Simulation summary

1. SiH2(NHtBu)2 adsorbed on dried amorphous SiO2, with strained, exposed Si and 1.4 free OH per nm², adsorbed without dissociation, 0.69/nm²: RPBE-D3//r2SCAN+rVV10 (remark: the same calculation in r2SCAN+rVV10 missed its lab check; one small patch, and a learned potential made the glass; the surface is metastable, as it has a lower form) adsorption energy, negative when adsorption is favourable -1.78 eV